Calculated properties

At the HSE06 level, monoclinic In<sub>3</sub>GaN<sub>3</sub>Sb in Pm, no. 6 shows a DOS near E<sub>F</sub> (about ±0.2 eV) of 0.156 states/eV per atom. At the PBEsol level, tetragonal Hf<sub>2</sub>GaBi<sub>3</sub> in P-4m2, no. 115 (at 3 GPa) shows a DOS near E<sub>F</sub> (about ±0.2 eV) of 0.436 states/eV per atom. At the LDA level, tetragonal TiPdAu in I4mm, no. 107 (-1.5% biaxial strain in the (110) plane) shows a DOS near E<sub>F</sub> (about ±0.2 eV) of 0.500 states/eV per atom, a ⟨v<sub>F</sub>⟩ of 3.745 10⁵ m/s, an energy relative to the unstrained structure of 9.887 meV per atom and a mean in-plane normal stress in the tension-positive convention of -7.081 GPa. According to LDA, tetragonal PtAu<sub>2</sub>Zn<sub>3</sub> in P4/mmm, no. 123 has a DOS near E<sub>F</sub> (about ±0.2 eV) of 0.299 states/eV per atom. At the PBEsol level, hexagonal ZrGaSi in P-6m2, no. 187 shows a DOS near E<sub>F</sub> (about ±0.2 eV) of 0.615 states/eV per atom, a ⟨v<sub>F</sub>⟩ of 5.849 10⁵ m/s, a Drude plasma energy ħω_p averaged over directions of 6.290 eV, a Drude ħω_p (ab-plane component) of 5.960 eV, a Drude plasma energy ħω_p along the c axis of 6.902 eV and a ρ<sub>0λ</sub> averaged over transport directions of 8.361 10⁻¹⁶ Ω m². At the HSE06 level, trigonal BaSrCu<sub>2</sub>Ga<sub>2</sub> in P-3m1, no. 164 shows a DOS near E<sub>F</sub> (about ±0.2 eV) of 0.776 states/eV per atom, a modulus of rigidity (Hill average) of 9.16 GPa, a polycrystalline Young's modulus (Hill) of 25.49 GPa, a C<sub>11</sub> of 56.86 GPa, a C<sub>12</sub> of 42.36 GPa and a C<sub>13</sub> of 29.56 GPa. According to optB86b-vdW, orthorhombic V<sub>2</sub>Ru<sub>5</sub>Ir in Amm2, no. 38 has a DOS near E<sub>F</sub> (about ±0.2 eV) of 1.340 states/eV per atom. According to PBEsol+SOC, tetragonal MnAl (manganese aluminum) in P4/mmm, no. 123 has a DOS near E<sub>F</sub> (about ±0.2 eV) of 0.995 states/eV per atom, a highest spin magnetic moment among all atomic sites of 1.819 Bohr magnetons and a largest absolute orbital contribution to an atom's magnetic moment of 0.034 Bohr magnetons. Experimentally, MnAl (τ, P4/mmm) has an ordered moment of 1.94 μB (for Mn). At the LDA+SOC level, orthorhombic TaVCN in Imm2, no. 44 shows a DOS near E<sub>F</sub> (about ±0.2 eV) of 0.716 states/eV per atom and a ⟨v<sub>F</sub>⟩ of 2.437 10⁵ m/s. According to SG4, PdSn in P63/mmc has a DOS near E<sub>F</sub> (about ±0.2 eV) of 0.460 states/eV per atom and a ⟨v<sub>F</sub>⟩ of 8.197 10⁵ m/s. According to SCAN, WAu3 in Pmmm has a DOS near E<sub>F</sub> (about ±0.2 eV) of 0.540 states/eV per atom and a ⟨v<sub>F</sub>⟩ of 4.891 10⁵ m/s. According to HISS, NbRu3 in P63/mmc (on the lattice of WRu3) has a DOS near E<sub>F</sub> (about ±0.2 eV) of 0.794 states/eV per atom. At the HSE06 level, hexagonal MoRu<sub>2</sub>Ni in P-6m2, no. 187 (at 4.5 GPa) shows a DOS near E<sub>F</sub> (about ±0.2 eV) of 0.915 states/eV per atom and a ⟨v<sub>F</sub>⟩ of 3.862 10⁵ m/s. At the r²SCAN+D3(BJ)+SOC level, trigonal TiMoS<sub>3</sub>Se in P3m1, no. 156 shows a DOS near E<sub>F</sub> (about ±0.2 eV) of 0.345 states/eV per atom. At the r2SCAN level, tetragonal CuTiGe in I4/mmm, no. 139 shows a DOS near E<sub>F</sub> (about ±0.2 eV) of 0.335 states/eV per atom, a Drude plasma energy ħω_p averaged over directions of 3.825 eV, a Drude ħω_p (ab-plane component) of 4.069 eV, a Drude plasma energy ħω_p along the c axis of 3.283 eV, a ρ<sub>0λ</sub> averaged over transport directions of 17.47 10⁻¹⁶ Ω m² and a ρλ perpendicular to the c-axis of 15.73 10⁻¹⁶ Ω m². At the HSEsol level, tetragonal ZrAl<sub>2</sub>Ge in I4/mmm, no. 139 shows a DOS near E<sub>F</sub> (about ±0.2 eV) of 0.328 states/eV per atom and a ⟨v<sub>F</sub>⟩ of 5.977 10⁵ m/s. At the HSE06 level, orthorhombic HfFe<sub>5</sub> in Cmmm, no. 65 shows a DOS near E<sub>F</sub> (about ±0.2 eV) of 0.365 states/eV per atom, a spin polarisation of the electronic states near the Fermi level of -12.24 % and a highest spin magnetic moment among all atomic sites of 3.188 Bohr magnetons. According to WC, cubic BaMgAgBi in F-43m, no. 216 has a DOS near E<sub>F</sub> (about ±0.2 eV) of 0.211 states/eV per atom and a ⟨v<sub>F</sub>⟩ of 5.385 10⁵ m/s. According to MS0, cubic InScCu<sub>4</sub> in F-43m, no. 216 has a DOS near E<sub>F</sub> (about ±0.2 eV) of 0.097 states/eV per atom. According to r2SCAN, ZrNiCuSi2 in I-4m2 (+2.4% uniaxial strain along [100], other dimensions held) has a DOS near E<sub>F</sub> (about ±0.2 eV) of 0.268 states/eV per atom, an energy relative to the unstrained structure of 6.525 meV per atom and a uniaxial stress (+ tensile, − compressive) of 6.168 GPa. At the HISS+SOC level, cubic HfNbV<sub>4</sub> in F-43m, no. 216 shows a DOS near E<sub>F</sub> (about ±0.2 eV) of 1.281 states/eV per atom. According to PBEsol, tetragonal Pt<sub>4</sub>Ag<sub>3</sub> in I4/mmm, no. 139 has a DOS near E<sub>F</sub> (about ±0.2 eV) of 0.993 states/eV per atom, a modulus of rigidity (Hill average) of 58.78 GPa, a polycrystalline Young's modulus (Hill) of 160.5 GPa, a C<sub>11</sub> of 337.8 GPa, a C<sub>12</sub> of 117.8 GPa and a C<sub>13</sub> of 161.4 GPa. According to r2SCAN, tetragonal BaPt<sub>2</sub>Li<sub>4</sub> in I4/mmm, no. 139 has a DOS near E<sub>F</sub> (about ±0.2 eV) of 0.476 states/eV per atom. According to SG4, rhombohedral NiB<sub>4</sub> in R-3m, no. 166 (+2% biaxial strain in the (0001) plane, other dimensions held) has a DOS near E<sub>F</sub> (about ±0.2 eV) of 0.180 states/eV per atom, an energy relative to the unstrained structure of 9.240 meV per atom and a mean in-plane normal stress in the tension-positive convention of 10.08 GPa. According to r2SCAN, orthorhombic Si<sub>4</sub>C<sub>3</sub>Ge in Pmm2, no. 25 (-1% biaxial strain in the (001) plane) has a DOS near E<sub>F</sub> (about ±0.2 eV) of 0.099 states/eV per atom and a mean in-plane normal stress in the tension-positive convention of -3.268 GPa. At the BEEF-vdW level, WZr3Si3Ge in Pm shows a DOS near E<sub>F</sub> (about ±0.2 eV) of 0.538 states/eV per atom. According to MS-PBEl, trigonal Sc<sub>2</sub>O in P-3m1, no. 164 has a DOS near E<sub>F</sub> (about ±0.2 eV) of 0.941 states/eV per atom and a ⟨v<sub>F</sub>⟩ of 2.721 10⁵ m/s. According to r2SCAN, MgNbGa2 in P4/mmm has a DOS near E<sub>F</sub> (about ±0.2 eV) of 0.451 states/eV per atom, a ⟨v<sub>F</sub>⟩ of 6.067 10⁵ m/s, a modulus of rigidity (Hill average) of 62.21 GPa, a polycrystalline Young's modulus (Hill) of 157.1 GPa, a C<sub>11</sub> of 168.0 GPa and a C<sub>12</sub> of 68.27 GPa. According to PBEsol, Ti4GaSn in P-6m2 (-4.5% biaxial strain in the (11-20) plane) has a DOS near E<sub>F</sub> (about ±0.2 eV) of 0.908 states/eV per atom, an energy relative to the unstrained structure of 57.89 meV per atom and a mean in-plane normal stress in the tension-positive convention of -14.02 GPa. At the HSE06 level, L12 Ni<sub>3</sub>Ge in Pm-3m, no. 221 (-1.5% biaxial strain in the (111) plane) (remark: doubtful: the average over energy may be far from the value at the Fermi level itself, and can even change the other way) shows a DOS near E<sub>F</sub> (about ±0.2 eV) of 0.346 states/eV per atom. At the HSE12s level, cubic LiScCuAl in F-43m, no. 216 (on the lattice of LiScAuAl) shows a DOS near E<sub>F</sub> (about ±0.2 eV) of 0.182 states/eV per atom and a ⟨v<sub>F</sub>⟩ of 4.039 10⁵ m/s. At the r2SCAN level, tetragonal Ta<sub>2</sub>Nb<sub>2</sub>Ru in I4/mmm, no. 139 shows a DOS near E<sub>F</sub> (about ±0.2 eV) of 0.578 states/eV per atom, a modulus of rigidity (Hill average) of 85.20 GPa, a polycrystalline Young's modulus (Hill) of 226.3 GPa, a C<sub>11</sub> of 350.9 GPa, a C<sub>12</sub> of 171.0 GPa and a C<sub>13</sub> of 145.5 GPa.